DFT results

delafossite platinum cobalt oxide | r²SCAN | DOS within ~0.2 eV of EF 0.941 states/eV per atom | average Fermi velocity 2.223 10⁵ m/s
CaF2-type cobalt disilicide | PW91 | K0 169 GPa; vs observed: CoSi2 (Fm-3m): bulk modulus 158 GPa (298 K, 660 A film on Si(100), from fitted C11 and C12, Brillouin scattering)
PdNi3Si4 (space group #38) | GGA-PBEsol | unit-cell edge length a 3.294 Å | lattice parameter b 6.117 Å | length of lattice vector c 9.534 Å | density 6.826 g/cm³ | mean nearest-neighbor separation 2.345 Å
lithium aluminum diselenide (space group #166) | optB88-vdW | CBM effective mass 0.41 mₑ
GeSnS4 (space group I-4) | MACE-MPA-0 (machine-learned potential) | elastic constant C44 17.63 GPa | Voigt-Reuss-Hill Poisson ratio ν_VRH 0.241 | longitudinal acoustic velocity (polycrystalline average) 3.159 km s⁻¹ | aggregate shear-wave velocity VS 1.845 km s⁻¹ | Debye characteristic temperature from elastic data 202.4 K
TiSi2O6 (space group #5), +1% biaxial strain in the (100) plane, other dimensions held | rigid-ion Morse (force field) | E_strain 0.524 meV per atom | mean in-plane stress (negative in compression) 0.565 GPa
InBNSb (space group #160) | PET-OMat-S (machine-learned potential) | Hill shear modulus 43.34 GPa | E_Hill 110.7 GPa | elastic constant C11 158.0 GPa | elastic constant C12 52.37 GPa | elastic constant C13 35.88 GPa | elastic constant C33 182.3 GPa
θ-tantalum(III) nitride (space group #187) | GGA-PBE (remark: without LO-TO splitting) | ω_max(Γ) 528 cm^-1
Na2PdC2 (space group #164), at 5 GPa | rSCAN | CBM effective mass 0.21 mₑ
PbCdGeS4 (space group #82), +2.4% biaxial strain in the (001) plane | GGA-PBE | E_strain 2.871 meV per atom | mean in-plane stress (negative in compression) 0.671 GPa
CaCrNbO5 (space group C2/c) | PBE+U | highest spin moment of any atom 2.850 Bohr magnetons
TiMo (space group #65), +1% uniaxial strain along [001] | GGA-PBE | DOS within ~0.2 eV of EF 1.288 states/eV per atom | average Fermi velocity 4.202 10⁵ m/s | E_strain 1.056 meV per atom | uniaxial stress (tension positive) 1.299 GPa